First-principles data

* monoclinic strontium manganese titanium nitride (SrMnTiN3) (C2/m): r2SCAN density ρ 5.12 g/cc, crystal binding energy relative to isolated atoms 5.27 eV/atom
* monoclinic Cr2Cu5Ga3 intermetallic (P21/m): r2SCAN density ρ 8.04 g/cc, formation energy with respect to competing phases 33 meV per atom, crystal binding energy relative to isolated atoms 3.57 eV/atom, N(E_F) 0.28 per eV per atom